First-principles data

crystal, symmetry, system, theory, remark, result
BaRhCu2, R-3m, "(11-20) surface, 6.4 Å film", r2SCAN meta-GGA, -, mean distance to the nearest neighbour 2.596 Å; distance between the film's outermost nuclei 4.669 Å; shortest distance between two atoms 2.438 Å
Ge2Si, P-3m1, "P substituting for Ge (site 1 of 4), 1 in 24", r2SCAN meta-GGA, -, lattice constant a 3.946 Å; lattice constant c 19.27 Å; mean distance from the doped site to its 4 nearest neighbours 2.352 Å; change in volume per atom -0.637 %
HfSbTi₂(001) surface, Cmcm, 7.8 Å thick film, DFT (PBEsol), -, work function 4.0 eV
BaCuGa3, I4mm, "(100) surface, 6.6 Å film", DFT (PBEsol), -, work function 3.4 eV
Co₂PdSe₄, C2/m, -, r2SCAN meta-GGA, -, density of states within about 0.4 eV of the Fermi level 0.488 states/eV per atom; shear modulus (Hill average) 35.81 GPa; Young's modulus (Hill average) 95.02 GPa; energy of mixing from Pd3Se4 and Co3Se4 in the C2/m structure -0.276 meV/atom; Poisson's ratio (Hill average) 0.327; longitudinal speed of sound in a polycrystal 4.385 km/s
InSbSn, P3m1, "Mg substituting for In (MgIn), 1 in every 9 substituted", r2SCAN meta-GGA, doubtful, substitution energy -0.2 eV
MoNTa, P4/nmm, -, PBEsol+DMFT, -, largest lasting moment of a d shell in the paramagnet 0.000 μB; largest instantaneous moment of a d shell 1.709 μB; mass enhancement of the quasiparticles 1.051
protactinium tetrachloride(001) surface, I4₁/amd, 5.6 Å thick film, DFT (PBEsol), -, surface energy 0.1 J/m2
Mn2Ti3O8, C2/m, -, HSE06 hybrid DFT, not the ground state, calculated band gap 2.6 eV
Al₃Co₂Mn, P4/mmm, -, DFT-LDA, -, density of states within about 0.2 eV of the Fermi level 0.530 states/eV per atom; spin polarisation near the Fermi level -21.27 %; largest spin moment on one atom 1.948 μB
As₃PSc₈Se₄, R-3m, "B substituting for Se (BSe) (site 1 of 2), 1 in every 8 substituted", r2SCAN meta-GGA, -, density of states within about 0.4 eV of the Fermi level 0.308 states/eV per atom
C₅HfTa₂V₂, R3m, "B substituting for C (B_C) (next to 3 Hf and 3 Ta), 1 in every 20 substituted", DFT-LDA, doubtful: it includes the strain energy of another functional's geometry, substitution energy 0.8 eV
ordered MgIn₀.₈Ga₀.₂, P4/mmm, "neutral Mg vacancy defect (VMg) (site 3 of 3), 40-atom supercell", r2SCAN meta-GGA, -, mean outward shift of the defect site's first shell of neighbours -0.108 Å; largest shift of a host atom 0.317 Å
PtSr₂Zn(100) surface, P2₁/m, 11.5 Å thick film, HISS, -, calculated band gap 0.0 eV
Ti4Cu2AlPt3, Amm2, -, PET-OMat-S (machine-learned potential), -, volume 15 Å³/atom
ScTe₂Tl, R-3m, "Sb substituting for Te (SbTe), 1 in every 14 substituted", BEEF-vdW, -, calculated gap between filled and empty levels 0.000 eV
Ir₂Rh(0001) surface, P-3m1, 13.2 Å thick film, HSE06 hybrid DFT, -, calculated band gap 0.0 eV
Au₃Ca₂In₂Pd, P3m1, "neutral Au vacancy defect (VAu) (next to 3 Au, 4 Ca, 3 In and 1 Pd), 32-atom supercell", r2SCAN+SOC, -, density of states within about 0.4 eV of the Fermi level 0.433 states/eV per atom
Ac₄Cl₅Co, C2/m, -, DFT (PBEsol), -, density of states within about 0.4 eV of the Fermi level 0.426 states/eV per atom
Nb₅Ta₆(001) surface, C2/m, 6.2 Å thick film, PET-OMAD-S (machine-learned potential), -, surface energy 2.7 J/m2
BiS₄Sr₃, I4/mmm, -, MACE-MPA-0 (machine-learned potential), -, formation energy -1.6 eV/atom
CrPd6Ga, P4/mmm, "Co substituting for Pd (next to 4 Cr and 8 Pd), 1 in 24", HSE06 hybrid DFT, "doubtful: the cells may be in different spin or electronic states, so their differences needn't come from the stated change", substitution energy -1.1 eV
TaSiP, P4/nmm, "(100) surface, 8.5 Å film", mBEEF, -, density of states within about 0.2 eV of the Fermi level 0.386 states/eV per atom
ordered ZnSe₀.₅Te₀.₅, I-42d, -, PET-OMat-S (machine-learned potential), without LO-TO splitting, highest zone-center phonon frequency 196 cm-1